Computed values

[r²SCAN] RhTe on AlN(0001): interface energy = 1.86 J/m²
[r²SCAN+rVV10] InGaN2 (100) [wurtzite (11-20)] with a Fe (100) overlayer: shortest distance across = 1.92 Å, interface dipole = -0.98 eV